[optB86b-vdW] marcasite-type RuSb2: magnetic moment per atom = 0.0 μ_B/atom
[PBEsol] TaTiSc2N5 (#8): crystallographic density Dx = 6.24 g cm⁻³
[r2SCAN+rVV10] Sr2Na2AsCl3 (#166): mean atomic volume = 27 Å³/atom
[PBE] KLiTe (P4/nmm): computed bandgap = 2.4 eV
[r²SCAN] CoMn3Ba2As4 (#134): largest atom-resolved magnetic moment = 3.88 μ_B, spontaneous magnetization = 0.00 T, FM stabilisation energy against the most favourable competing order = -241.6 meV per magnetic atom
[HSEsol] Al2CuNaTe4 (#82): magnetic moment per atom = 0.0 μ_B/atom
[r²SCAN] NaBiCu2O4 (P4/nmm): mean atomic volume = 14 Å³/atom
[HSE06] Pb2HfTiO6 (Cm): magnetic moment per atom = 0.0 μ_B/atom
[PBE] In2IrLa (#63): shear modulus = 26 GPa, elastic modulus = 71 GPa
[PBEsol+DMFT at 600 K, paramagnetic] CrPbO3 (#221): DFT+DMFT mass enhancement factor = 3.4, DMFT Sommerfeld coefficient Cel/T per formula unit = 27.5 mJ/(mol K²), largest equal-time local moment ⟨m_z²⟩^(1/2) from dynamical mean-field theory (DMFT) = 2.34 μ_B, maximum single-axis long-lived local moment of the paramagnetic phase from DMFT = 1.8 μ_B, PM-state E_gap (DMFT) = 0.0 eV
[r²SCAN] NiNbB2 (#62): crystallographic density Dx = 7.48 g cm⁻³, cohesive energy = 6.53 eV/atom, DOS at the Fermi level = 0.428 per eV per atom
[r2SCAN+rVV10] CsKSr2Cl6 (R3): E_form = -2.7 eV/atom
[PBE] WVB3 (#63): E_form = -0.6 eV/atom
[r2SCAN+U] FeK3BrF5 (#83): mean atomic volume = 20 Å³/atom
[HSE06] MnVO4 (I41md): largest atom-resolved magnetic moment = 2.64 μ_B, spontaneous magnetization = 0.83 T, FM stabilisation energy against the most favourable competing order = 10 meV per magnetic atom
[r2SCAN+U] Li13Co6RuO20 (P1): E_form = -1.7 eV/atom